Computed values

RhIr (space group I41/amd) by r2SCAN → unscreened plasma energy of free electrons 8.71 eV, least unscreened plasma energy over polarisations 8.00 eV, plasmonic quality −ε1/ε2 at 633 nm 0.78, sunlight absorbed by an opaque piece 18 %, daylight through a 10 nm film 8 %, width of hyperbolic range 0.00 eV
YPdAl11 (space group C2/m) by r2SCAN → unscreened plasma energy of free electrons 6.01 eV, least unscreened plasma energy over polarisations 4.87 eV, lowest plasmon 15.54 eV, plasmonic quality −ε1/ε2 at 633 nm 0.92, sunlight absorbed by an opaque piece 20 %, daylight through a 10 nm film 12 %
strontium palladium germanide (SrPd2Ge2) (space group P4/nmm) by r2SCAN → unscreened plasma energy of free electrons 5.09 eV, least unscreened plasma energy over polarisations 3.24 eV, lowest plasmon 12.69 eV, plasmonic quality −ε1/ε2 at 633 nm 1.1, sunlight absorbed by an opaque piece 31 %, daylight through a 10 nm film 43 %
NbW intermetallic (space group P4/nmm) by r2SCAN → unscreened plasma energy of free electrons 7.60 eV, least unscreened plasma energy over polarisations 7.40 eV, lowest plasmon 14.68 eV, plasmonic quality −ε1/ε2 at 633 nm 0.12, sunlight absorbed by an opaque piece 34 %, daylight through a 10 nm film 19 %
Rh2Zn3Ga2 (space group C2/m) by r2SCAN → unscreened plasma energy of free electrons 4.37 eV, least unscreened plasma energy over polarisations 3.31 eV, lowest plasmon 15.91 eV, sunlight absorbed by an opaque piece 47 %, daylight through a 10 nm film 27 %, width of hyperbolic range 0.00 eV
radium bismuth iridium oxide (Ra2BiIrO6) (space group Fm-3m) by r2SCAN → unscreened plasma energy of free electrons 0.94 eV, lowest plasmon 0.72 eV, width of clear window above plasmon 1.42 eV, sunlight absorbed by an opaque piece 76 %, daylight through a 10 nm film 71 %, mean interband ε2 from 800 to 2500 nm 0.57
TaVIrPt intermetallic (space group Pmmm) by r2SCAN → unscreened plasma energy of free electrons 4.61 eV, least unscreened plasma energy over polarisations 4.34 eV, lowest plasmon 14.31 eV, sunlight absorbed by an opaque piece 41 %, daylight through a 10 nm film 15 %, width of hyperbolic range 0.00 eV
RhCuSn4 (space group I41/amd) by r2SCAN → unscreened plasma energy of free electrons 5.15 eV, lowest plasmon 14.50 eV, plasmonic quality −ε1/ε2 at 633 nm 0.29, sunlight absorbed by an opaque piece 34 %, daylight through a 10 nm film 16 %, width of hyperbolic range 0.00 eV
lutetium iron oxide (Lu2Fe2O7) (space group Fd-3m) by r²SCAN+U → unscreened plasma energy of free electrons 2.26 eV, sunlight absorbed by an opaque piece 73 %, daylight through a 10 nm film 74 %, mean interband ε2 from 800 to 2500 nm 8.4
V6NiGa intermetallic (space group Pm-3) by r2SCAN → unscreened plasma energy of free electrons 3.24 eV, lowest plasmon 18.73 eV, plasmonic quality −ε1/ε2 at 633 nm 0.38, sunlight absorbed by an opaque piece 33 %, daylight through a 10 nm film 15 %, mean interband ε2 from 800 to 2500 nm 65
Sr2AgIn3Al4 intermetallic (space group P-4m2) by r2SCAN → unscreened plasma energy of free electrons 4.20 eV, least unscreened plasma energy over polarisations 1.76 eV, lowest plasmon 11.87 eV, sunlight absorbed by an opaque piece 41 %, daylight through a 10 nm film 17 %, width of hyperbolic range 0.32 eV
gold indium antimonide (Au4InSb) (space group P2/c) by r2SCAN → unscreened plasma energy of free electrons 5.04 eV, least unscreened plasma energy over polarisations 4.83 eV, lowest plasmon 9.95 eV, plasmonic quality −ε1/ε2 at 633 nm 0.95, sunlight absorbed by an opaque piece 27 %, daylight through a 10 nm film 24 %
PdPt3Cu2 intermetallic (space group P-3m1) by r2SCAN → unscreened plasma energy of free electrons 6.76 eV, least unscreened plasma energy over polarisations 4.38 eV, plasmonic quality −ε1/ε2 at 633 nm 0.78, sunlight absorbed by an opaque piece 26 %, daylight through a 10 nm film 23 %, width of hyperbolic range 0.00 eV
VCo2Zn intermetallic (space group P4/mmm) by r2SCAN → unscreened plasma energy of free electrons 3.34 eV, lowest plasmon 14.75 eV, sunlight absorbed by an opaque piece 43 %, daylight through a 10 nm film 14 %, mean interband ε2 from 800 to 2500 nm 30
actinium ruthenium osmium silicide (AcRuOsSi2) (space group I-4m2) by r2SCAN → unscreened plasma energy of free electrons 3.97 eV, least unscreened plasma energy over polarisations 3.21 eV, lowest plasmon 15.18 eV, sunlight absorbed by an opaque piece 53 %, daylight through a 10 nm film 32 %, width of hyperbolic range 0.00 eV
Ca4RhZn intermetallic (space group C2/c) by r2SCAN → unscreened plasma energy of free electrons 2.76 eV, least unscreened plasma energy over polarisations 2.34 eV, lowest plasmon 9.61 eV, plasmonic quality −ε1/ε2 at 633 nm 0.88, sunlight absorbed by an opaque piece 35 %, daylight through a 10 nm film 44 %
Ta5AlP2 (space group I4/mcm) by r2SCAN → unscreened plasma energy of free electrons 4.27 eV, least unscreened plasma energy over polarisations 4.21 eV, lowest plasmon 21.20 eV, sunlight absorbed by an opaque piece 42 %, daylight through a 10 nm film 20 %, width of hyperbolic range 0.00 eV
Sr3Ag2Au9 intermetallic (space group Immm) by r2SCAN → unscreened plasma energy of free electrons 4.04 eV, least unscreened plasma energy over polarisations 3.49 eV, plasmonic quality −ε1/ε2 at 633 nm 0.89, sunlight absorbed by an opaque piece 36 %, daylight through a 10 nm film 41 %, width of hyperbolic range 0.00 eV
SrPd2Zn3 (space group Cmcm) by r2SCAN → unscreened plasma energy of free electrons 3.86 eV, least unscreened plasma energy over polarisations 2.55 eV, lowest plasmon 10.09 eV, plasmonic quality −ε1/ε2 at 633 nm 0.68, sunlight absorbed by an opaque piece 33 %, daylight through a 10 nm film 35 %
YCoAl3 intermetallic (space group Pnma) by r2SCAN → unscreened plasma energy of free electrons 3.12 eV, least unscreened plasma energy over polarisations 2.01 eV, lowest plasmon 15.47 eV, sunlight absorbed by an opaque piece 45 %, daylight through a 10 nm film 28 %, width of hyperbolic range 0.00 eV
ordered Mg0.6Zn0.4 (space group Immm) by r2SCAN → unscreened plasma energy of free electrons 6.83 eV, least unscreened plasma energy over polarisations 5.88 eV, lowest plasmon 11.35 eV, plasmonic quality −ε1/ε2 at 633 nm 1.0, sunlight absorbed by an opaque piece 19 %, daylight through a 10 nm film 14 %
titanium copper hydride (Ti2CuH2) (space group I4/mmm) by r2SCAN → unscreened plasma energy of free electrons 3.04 eV, least unscreened plasma energy over polarisations 2.17 eV, lowest plasmon 13.18 eV, plasmonic quality −ε1/ε2 at 633 nm 0.06, sunlight absorbed by an opaque piece 47 %, daylight through a 10 nm film 32 %
La2IrSn2 intermetallic (space group C2/m) by r2SCAN → unscreened plasma energy of free electrons 2.36 eV, least unscreened plasma energy over polarisations 1.97 eV, lowest plasmon 12.98 eV, sunlight absorbed by an opaque piece 51 %, daylight through a 10 nm film 26 %, width of hyperbolic range 0.00 eV
nickel copper germanide (Ni4Cu3Ge) (space group Pmma) by r2SCAN → unscreened plasma energy of free electrons 4.30 eV, least unscreened plasma energy over polarisations 4.11 eV, lowest plasmon 15.22 eV, plasmonic quality −ε1/ε2 at 633 nm 0.49, sunlight absorbed by an opaque piece 36 %, daylight through a 10 nm film 28 %
barium silver silicide (BaAg3Si2) (space group C2/m) by r2SCAN → unscreened plasma energy of free electrons 4.07 eV, least unscreened plasma energy over polarisations 3.07 eV, lowest plasmon 11.20 eV, plasmonic quality −ε1/ε2 at 633 nm 0.23, sunlight absorbed by an opaque piece 45 %, daylight through a 10 nm film 40 %
yttrium niobium silicide (YNb2Si2) (space group I4/mmm) by r2SCAN → unscreened plasma energy of free electrons 4.08 eV, least unscreened plasma energy over polarisations 2.70 eV, lowest plasmon 17.74 eV, sunlight absorbed by an opaque piece 46 %, daylight through a 10 nm film 19 %, width of hyperbolic range 0.00 eV
barium platinum silicide (Ba2Pt5Si) (space group I4mm) by r2SCAN → unscreened plasma energy of free electrons 4.21 eV, least unscreened plasma energy over polarisations 2.21 eV, lowest plasmon 20.08 eV, sunlight absorbed by an opaque piece 47 %, daylight through a 10 nm film 26 %, width of hyperbolic range 0.10 eV
Ti2CuAl intermetallic (space group P4/mmm) by r2SCAN → unscreened plasma energy of free electrons 4.59 eV, least unscreened plasma energy over polarisations 3.45 eV, lowest plasmon 16.03 eV, sunlight absorbed by an opaque piece 43 %, daylight through a 10 nm film 29 %, width of hyperbolic range 0.00 eV
V2NiCu intermetallic (space group P4/mmm) by r2SCAN → unscreened plasma energy of free electrons 4.20 eV, least unscreened plasma energy over polarisations 3.88 eV, lowest plasmon 14.14 eV, plasmonic quality −ε1/ε2 at 633 nm 0.07, sunlight absorbed by an opaque piece 38 %, daylight through a 10 nm film 21 %
CsCl-type LaMg by r2SCAN → unscreened plasma energy of free electrons 3.58 eV, lowest plasmon 4.86 eV, width of clear window above plasmon 0.00 eV, plasmonic quality −ε1/ε2 at 633 nm 0.55, sunlight absorbed by an opaque piece 39 %, daylight through a 10 nm film 29 %
lanthanum rhodium tin germanide (LaRh2SnGe) (space group P4/nmm) by r2SCAN → unscreened plasma energy of free electrons 4.13 eV, least unscreened plasma energy over polarisations 3.08 eV, lowest plasmon 14.35 eV, plasmonic quality −ε1/ε2 at 633 nm 0.10, sunlight absorbed by an opaque piece 44 %, daylight through a 10 nm film 33 %
MnCuAuZn intermetallic (space group F-43m) by r2SCAN → unscreened plasma energy of free electrons 7.71 eV, lowest plasmon 12.57 eV, plasmonic quality −ε1/ε2 at 633 nm 2.4, sunlight absorbed by an opaque piece 25 %, daylight through a 10 nm film 56 %, mean interband ε2 from 800 to 2500 nm 19